Calculated properties

Compound; Space group; Case; Method; Energy relative to the unstrained cell [meV/atom]; Mean in-plane stress, positive in tension [GPa]
cadmium selenite (CdSeO3); Pnma, No. 62; biaxially strained by +2.4% in the (010) plane; DFT (PBE); 5.052; 2.271